DFT results

Crystal, Space group, Functional, Result
Ba4Ag3Sn, "Pmm2, No. 25", DFT (r2SCAN), principal EFG component Vzz at the Sn site -12.8 ×10²¹ V/m²; ηQ(Sn) 0.20
YMg4Ni, Pmma, DFT (r2SCAN), DOS(EF) 0.50 per eV per atom